{"compound": "CuAu-ordered In0.5Ga0.5Sb", "method": "DFT-PBE", "lattice constant a [Å]": 4.540, "lattice constant c [Å]": 6.443}
{"compound": "ordered Mg0.5Zn0.5GeO3", "space_group": "R3, No. 146", "system": "silver substituting for magnesium, site fraction 1/4", "method": "DFT-PBE", "lattice constant a [Å]": 5.052, "lattice constant c [Å]": 14.19, "mean distance from the doped site to its 6 nearest neighbours [Å]": 2.265, "change in volume per atom [%]": 2.255}
{"compound": "Ti2CN", "space_group": "P-3m1", "system": "(10-10) surface, 10.4 Å film", "method": "DFT-PBE", "work function [eV]": 2.99}
{"compound": "(001) PtPdSe2S2 surface", "space_group": "P21/c, No. 14", "system": "11.2 Å thick layer", "method": "HSE06@PBE", "ionization potential [eV]": 5.31}